{"compound": "gaseous MoO2H(iPr-amd)", "system": "name: (N,N'-diisopropylacetamidinato)hydridodioxomolybdenum", "method": "G0W0@ωB97X-D3(BJ)//ωB97X-D3(BJ)", "remark": "not checked against measurements", "binding energy of occupied level 31 (counted from the highest, with levels of like energy grouped) [eV]": 30.0}
{"compound": "gaseous NiCl2(thf)", "system": "name: dichloro(tetrahydrofuran)nickel", "method": "G0W0@ωB97X-D3(BJ)//ωB97X-D3(BJ)", "remark": "not checked against measurements", "binding energy of occupied level 31 (counted from the highest, with levels of like energy grouped) [eV]": 16.1, "binding energy of occupied level 32 (counted from the highest, with levels of like energy grouped) [eV]": 18.1, "binding energy of occupied level 33 (counted from the highest, with levels of like energy grouped) [eV]": 18.1, "binding energy of occupied level 34 (counted from the highest, with levels of like energy grouped) [eV]": 18.3, "binding energy of occupied level 35 (counted from the highest, with levels of like energy grouped) [eV]": 20.8, "binding energy of occupied level 36 (counted from the highest, with levels of like energy grouped) [eV]": 20.8}